A vanadium dopant on a Si site in 3C-SiC in F-43m, No. 216 (in its lowest form at each charge) was studied in DD-r2SCAN (remark: not checked against measurements), where its trap level Et − Ev (0/-) equals 2.18 eV, its pressure coefficient of the (0/-1) transition level relative to the valence band maximum equals 16 meV/GPa and its shift per unit pressure of the (0/-1) trap depth measured from the conduction band edge, EC − ET equals -18 meV/GPa. Within DD-r2SCAN, the Sc–Si complex (ScAl–SiAl) in AlN (in its lowest form at each charge) (remark: not checked against measurements) is found to have a trap level Et − Ev (0/-) of 5.96 eV, a pressure coefficient of the (0/-1) transition level relative to the valence band maximum of 19 meV/GPa and a shift per unit pressure of the (0/-1) trap depth measured from the conduction band edge, EC − ET of 25 meV/GPa. Within r2SCAN with HSE06 band edges, a Pd dopant on a Sc site (PdSc) in C-type Sc2O3 (on the 8a site with 6 O neighbours at a mean 2.12 Å) (remark: less sure for a partly filled d or f shell; a charge may not be stable; the host's gap may be too narrow) is found to have a trap level Et − Ev (-/2-) of 4.18 eV, a trap depth Ec − Et (-/2-) of 1.51 eV, a trap level Et − Ev (2-/3-) of 4.31 eV and a trap depth Ec − Et (2-/3-) of 1.38 eV. Ta on Zr's site next to a vacancy of O in monoclinic ZrO2 in P21/c (in its lowest form at each charge) was studied in r²SCAN (remark: its two charges lie on unlike sites or axes; not checked against measurements), where its trap level Et − Ev (+/0) equals 3.65 eV, its pressure coefficient of the (+1/0) transition level relative to the valence band maximum equals 6 meV/GPa and its shift per unit pressure of the (+1/0) trap depth measured from the conduction band edge, EC − ET equals -5 meV/GPa. The C–vacancy complex (CSi–VN) in beta-Si3N4 (on the N site with 3 Si neighbours at a mean 1.74 Å, net spin 0 μB at charge -1 and 1 μB at charge -2, in a metastable form at charge -2) was studied in HSE06, where its trap level Et − Ev (-/2-) equals 5.46 eV and its trap depth Ec − Et (-/2-) equals 0.31 eV. A Se dopant on an O site (SeO) in beta-Ga2O3 in C2/m, No. 12 (on the O site with 3 Ga neighbours at a mean 1.91 Å, net spin 1 μB at charge +1 and 0 μB at charge 0) was studied in DD-r2SCAN (remark: one charge is never the lowest (negative U)), where its trap level Et − Ev (+/0) equals 2.09 eV and its trap depth Ec − Et (+/0) equals 3.45 eV. Within r²SCAN, P on O's site in wurtzite ZnO in P63mc (net spin 0 μB at charge +5 and 1 μB at charge +4, in a metastable form at charge +5) (remark: it has rearranged away from the named sites; the same atoms are lower as another defect; one charge is never the lowest (negative U); an unsure charge correction; this method missed its lab check) is found to have a trap level Et − Ev (5+/4+) of 0.23 eV and a trap depth Ec − Et (5+/4+) of 1.03 eV. Pd on Ge's site in alpha-quartz GeO2 in P3121 was studied in DD-RSH-CAM (remark: not converged with the cell's size; less sure for a partly filled d or f shell; the host's gap may be too wide), where its trap level Et − Ev (3+/0) equals 3.38 eV and its trap depth Ec − Et (3+/0) equals 5.00 eV. Within DD-r2SCAN, the Li–Li complex (LiBe–LiBe) in bromellite (BeO) (in its lowest form at each charge) (remark: not checked against measurements) is found to have a trap level Et − Ev (+/0) of 1.38 eV, a pressure coefficient of the (+1/0) transition level relative to the valence band maximum of -6 meV/GPa and a shift per unit pressure of the (+1/0) trap depth measured from the conduction band edge, EC − ET of 57 meV/GPa. A Cu interstitial (Cu_i) in alpha-Al2O3 in R-3c, No. 167 (net spin 1 μB at charge +2 and 0 μB at charge +1) was studied in HSE06, where its trap level Et − Ev (2+/+) equals 2.83 eV and its trap depth Ec − Et (2+/+) equals 5.28 eV. Within r²SCAN, the Pt–Li complex (Pt_Si–Li_i) in Si (net spin 0 μB at charge +1 and 1 μB at charge 0) (remark: the spin is unsure; this method missed its lab check) is found to have a trap level Et − Ev (+/0) of 0.32 eV and a trap depth Ec − Et (+/0) of 0.45 eV. A F dopant on an O site (FO) in zircon (ZrSiO4) (net spin 1 μB at charge 0 and 0 μB at charge -1, in a metastable form at charge 0) was studied in DD-r2SCAN (remark: one charge is never the lowest (negative U)), where its trap level Et − Ev (0/-) equals 5.53 eV and its trap depth Ec − Et (0/-) equals 2.15 eV. Within HSE06, a Pd dopant on a Ti site (PdTi) in rhombohedral BaTiO3 (remark: less sure for a partly filled d or f shell; the host's gap is unsure) is found to have a trap level Et − Ev (0/2-) of 1.86 eV and a trap depth Ec − Et (0/2-) of 2.29 eV. Within HSE06, interstitial Mn in HfZrO4 in P-1 (an ordered alloy) (remark: a lower state may be missing; less sure for a partly filled d or f shell; the host's gap may be too narrow; this method missed its lab check) is found to have a trap level Et − Ev (3+/2+) of 2.24 eV, a trap depth Ec − Et (3+/2+) of 3.21 eV, a trap level Et − Ev (2+/+) of 4.00 eV and a trap depth Ec − Et (2+/+) of 1.45 eV. Within HSE06, a Hg dopant on a Ti site (HgTi) in tetragonal SrTiO3 in I4/mcm, No. 140 (net spin 1 μB at charge +1 and 0 μB at charge 0, in a metastable form at charge +1) (remark: one charge is never the lowest (negative U); depends on the cell's size; may include a distortion of the host itself) is found to have a trap level Et − Ev (+/0) of 1.06 eV and a trap depth Ec − Et (+/0) of 2.29 eV. Within HSE06, Pt on In's site in In3AlAs4 in P-43m (an ordered alloy) (remark: spin-orbit coupling matters here, and is left out; less sure for a partly filled d or f shell) is found to have a trap level Et − Ev (+/0) of 0.22 eV, a trap depth Ec − Et (+/0) of 0.82 eV, a trap level Et − Ev (0/-) of 0.63 eV and a trap depth Ec − Et (0/-) of 0.40 eV. Within G0W0 from r2SCAN + r2SCAN relaxation energies, a Sr dopant on a Ga site (SrGa) in GaP (remark: not converged with the cell's size; not checked against measurements) is found to have a trap level Et − Ev (+/0) of 0.43 eV and a trap level Et − Ev (0/-) of 0.81 eV. Within r²SCAN, the Zn–Zn complex (ZnGa–ZnGa) in GaN (in its lowest form at each charge) (remark: the pair may not be bound; its two charges lie on unlike sites or axes; not checked against measurements) is found to have a trap level Et − Ev (-/2-) of 0.91 eV, a pressure coefficient of the (-1/-2) transition level relative to the valence band maximum of 8 meV/GPa and a shift per unit pressure of the (-1/-2) trap depth measured from the conduction band edge, EC − ET of 28 meV/GPa. Within r²SCAN, an Ge atom inserted into amorphous Si4O5N2 (mean over cells' lowest sites) (remark: not checked against measurements; a learned potential made the glass; charge or spin leaves the guest in some cells) is found to have a trap level Et − Ev (2+/+) of 1.53 eV and a trap level Et − Ev (+/0) of 1.67 eV. A K-on-Zn substitution in zinc orthostannate in P4₁22 (substitutional on Wyckoff letter c (multiplicity 4), oxygen coordination number 4, mean neighbour distance 1.99 Å) was studied in DD-RSH-CAM (remark: a lower state may be missing; a charge may not be stable; the host's gap may be too wide; this method missed its lab check), where its trap level Et − Ev (+/0) equals 1.70 eV, its trap depth Ec − Et (+/0) equals 3.08 eV, its trap level Et − Ev (0/-) equals 1.85 eV and its trap depth Ec − Et (0/-) equals 2.93 eV. A Br dopant on a F site (BrF) in rutile MgF2 was studied in r2SCAN with HSE06 band edges (remark: an unsure finite-size correction; the host's gap may be too narrow), where its trap level Et − Ev (2+/+) equals 1.70 eV and its trap depth Ec − Et (2+/+) equals 7.76 eV. Rh on Ce's site in ceria (CeO2) in Fm-3m was studied in r2SCAN with HSE06 band edges (remark: less sure for a partly filled d or f shell; r2SCAN misplaces the host's 4f levels; the host's gap may be too narrow), where its trap level Et − Ev (6+/5+) equals 0.43 eV, its trap depth Ec − Et (6+/5+) equals 3.20 eV, its trap level Et − Ev (5+/4+) equals 1.17 eV, its trap depth Ec − Et (5+/4+) equals 2.46 eV, its trap level Et − Ev (4+/+) equals 1.20 eV and its trap depth Ec − Et (4+/+) equals 2.43 eV. A Se dopant on an O site (SeO) in tetragonal perovskite PbTiO3 (on the 1b site with 1 Ti neighbours at a mean 1.76 Å) was studied in HSE06 (remark: an unsure finite-size correction; the host's gap is unsure), where its trap level Et − Ev (6+/+) equals 0.61 eV and its trap depth Ec − Et (6+/+) equals 2.51 eV. Within DD-r2SCAN, a Pd dopant on an In site (PdIn) in InP (net spin 2 μB at charge -1 and 1 μB at charge -2) (remark: the spin is unsure) is found to have a trap level Et − Ev (-/2-) of 1.30 eV and a trap depth Ec − Et (-/2-) of 0.18 eV. A Cd dopant on a Ta site (CdTa) in orthorhombic SrBi2Ta2O9 in Cmc2_1, No. 36 was studied in r2SCAN with HSE06 band edges (remark: the host's gap is unsure; the carriers probably lie mostly on the host's atoms), where its trap level Et − Ev (+/0) equals 0.80 eV, its trap depth Ec − Et (+/0) equals 2.97 eV, its trap level Et − Ev (0/3-) equals 1.21 eV and its trap depth Ec − Et (0/3-) equals 2.56 eV. A Pd dopant on an In site (PdIn) in ordered In0.25Al0.75As in P-43m, No. 215 (an ordered alloy) was studied in DD-RSH-CAM (remark: less sure for a partly filled d or f shell), where its trap level Et − Ev (+/0) equals 0.34 eV, its trap depth Ec − Et (+/0) equals 1.91 eV, its trap level Et − Ev (0/-) equals 0.87 eV, its trap depth Ec − Et (0/-) equals 1.38 eV, its trap level Et − Ev (-/2-) equals 1.62 eV and its trap depth Ec − Et (-/2-) equals 0.63 eV. A Cu dopant on a Si site (CuSi) in Si2CN4 in Aea2, No. 41 was studied in HSE06 (remark: less sure for a partly filled d or f shell; the carriers may be the host's own; a charge may not be stable; the host's gap may be too narrow; this method missed its lab check), where its trap level Et − Ev (2-/3-) equals 4.74 eV and its trap depth Ec − Et (2-/3-) equals 1.04 eV. A Cl interstitial (Cl_i) in ordered Mg0.5Zn0.5O in Pmc2_1, No. 26 (an ordered alloy) was studied in DD-RSH-CAM (remark: a lower state may be missing; the host's gap may be too wide; the guest may have taken a host atom's site; this method missed its lab check), where its trap level Et − Ev (+/-) equals 3.96 eV and its trap depth Ec − Et (+/-) equals 1.77 eV. Within dielectric-dependent range-separated hybrid r2SCAN, an adsorbed Ni atom on an isolated WS2 monolayer (2H polytype) with both in-plane lattice constants expanded by 4% (remark: such values missed their lab check) is found to have a trap level Et − Ev (+/0) of 0.27 eV, a trap depth Ec − Et (+/0) of 1.64 eV and a charge-state transition energy E(+1/0) on the absolute vacuum scale of -5.90 eV. Within G0W0 from r2SCAN + r2SCAN relaxation energies, a Cu dopant on an In site (CuIn) in ordered In0.25Al0.75P in P-43m, No. 215 (an ordered alloy) (remark: less sure for a partly filled d or f shell; the host's gap may be too narrow; not converged with the cell's size; not checked against measurements) is found to have a trap level Et − Ev (-/2-) of 1.43 eV. Within r2SCAN with HSE06 band edges + a polaron self-interaction correction, an Ag dopant on an Al site (AgAl) in ordered Sc0.125Al0.875N in Cm, No. 8 (an ordered alloy, on the 2a site with 4 N neighbours at a mean 1.91 Å) (remark: less sure for a partly filled d or f shell; may be too deep; the host's gap may be too narrow) is found to have a trap level Et − Ev (-/2-) of 2.54 eV and a trap depth Ec − Et (-/2-) of 2.80 eV. Sn on S's site in Zn4SeS3 in P-43m (an ordered alloy) was studied in DD-RSH-CAM, where its trap level Et − Ev (4+/2+) equals 1.04 eV, its trap depth Ec − Et (4+/2+) equals 2.67 eV, its trap level Et − Ev (2+/+) equals 1.29 eV, its trap depth Ec − Et (2+/+) equals 2.42 eV, its trap level Et − Ev (+/0) equals 1.77 eV and its trap depth Ec − Et (+/0) equals 1.94 eV.